Q: What does r²SCAN give for the monoclinic Al9 Rh3 Sc2(10-1) surface (No. 15)?
A: The surface energy γ is 1.83 J m-2.

Q: What does r²SCAN give for the monoclinic Ca1 La1 Li1 O6 Te1(100) surface (No. 7)?
A: The surface energy γ is 0.99 J m-2.

Q: What does r²SCAN give for the triclinic Ir15 La16 O48 Tb1(001) surface (No. 2) (remark: may be polar)?
A: The surface energy γ is 1.56 J m-2.

Q: What does r²SCAN give for the (100) surface of spinel CoCr2O4 (Fd-3m) (remark: may be polar)?
A: The surface energy γ is 1.80 J m-2.

Task: estimate the r²SCAN result for the rhombohedral Co3 Ge6 Ni1 Te6(0001) surface (No. 148).
Answer: surface energy γ 0.69 J m-2

Q: What does r²SCAN give for the triclinic Li4 O5 Te1(10-1) surface (No. 2)?
A: The surface energy γ is 0.76 J m-2.

Task: estimate the r²SCAN result for the (221) surface of Ni4GaSi7 (P-43m) (no spin).
Answer: surface energy γ 1.36 J m-2

Q: What does r²SCAN give for the trigonal Al3 C3 Y1(0001) surface (No. 162)?
A: The surface energy γ is 1.31 J m-2.

Q: What does r²SCAN give for the rhombohedral Ag3 Bi1 S3(11-20) surface (No. 161)?
A: The surface energy γ is 0.35 J m-2.

Q: What does r²SCAN give for the orthorhombic Ga1 In1 O3(011) surface (No. 33)?
A: The surface energy γ is 1.07 J m-2.

Task: estimate the r²SCAN result for the hexagonal Al3 Cu1 La2(10-11) surface (No. 191).
Answer: surface energy γ 1.06 J m-2

Q: What does r²SCAN give for the (40-1) surface of Na2Zr7N10 (C2/m)?
A: The surface energy γ is 1.19 J m-2.

Task: estimate the r²SCAN result for the orthorhombic Fe1 Mn1 Zr1(100) surface (No. 74).
Answer: surface energy γ 2.13 J m-2

Q: What does r²SCAN+D3 give for the orthorhombic I1 Pt1 Sb1(001) surface (No. 59)?
A: The surface energy γ is 0.16 J m-2.

Task: estimate the r²SCAN result for the (0001) surface of Th2ZrO6 (P-3m1).
Answer: surface energy γ 0.80 J m-2

Task: estimate the r²SCAN result for the (110) surface of Mg3ZnO4 (P4/mmm).
Answer: surface energy γ 1.02 J m-2

Task: estimate the r²SCAN result for the rhombohedral Ba2BiTaO6(11-20) surface (alternative termination) (remark: may be polar).
Answer: surface energy γ 1.19 J m-2

Q: What does GGA-PBEsol give for the orthorhombic C1 Sc1 W1(121) surface (No. 74)?
A: The surface energy γ is 2.41 J m-2.

Q: What does r²SCAN give for the trigonal C2 N1 Sm2 Ta1(11-23) surface (No. 164)?
A: The surface energy γ is 1.44 J m-2.

Task: estimate the r²SCAN+rVV10 result for the tetragonal N4 Sb1 Sr5 Ta1(102) surface (No. 129) (remark: perhaps lowered by a distortion).
Answer: surface energy γ 0.59 J m-2

Q: What does r²SCAN give for the hexagonal N6 Sc1 W3(0001) surface (No. 193)?
A: The surface energy γ is 1.30 J m-2.

Task: estimate the r²SCAN result for the orthorhombic C4 N1 Ti4 W1(203) surface (No. 63).
Answer: surface energy γ 3.21 J m-2

Task: estimate the r²SCAN+rVV10 result for the monoclinic As2 Sn1 Sr1(111) surface (No. 15).
Answer: surface energy γ 0.64 J m-2

Q: What does r²SCAN give for the rhombohedral Al7 Ga1 La7 O24 Tl1(11-23) surface (No. 146)?
A: The surface energy γ is 1.48 J m-2.